hexagonal BN, Co substitutional on B (Co_{B}) by r2SCAN+rVV10 -> d_NN(Co–N) at q = +1 1.76 Å, displacement of Co from the lattice site in charge state +1 1.00 Å, d_NN(Co–N) at q = -1 1.86 Å, displacement of Co from the lattice site in charge state -1 1.25 Å, d_NN(Co–N) at q = -2 1.89 Å, displacement of Co from the lattice site in charge state -2 1.32 Å
Al₇GaN₈ (No. 8), Co substitutional on Al (Co_{Al}), atomically ordered alloy, substitution at the 2a Wyckoff site, 4 neighbouring N atoms, average site–N distance 1.90 Å by r2SCAN meta-GGA -> d_NN(Co–N) at q = +2 1.80 Å, displacement of Co from the lattice site in charge state +2 0.00 Å, d_NN(Co–N) at q = 0 1.94 Å, displacement of Co from the lattice site in charge state 0 0.00 Å, d_NN(Co–N) at q = -1 2.01 Å, displacement of Co from the lattice site in charge state -1 0.03 Å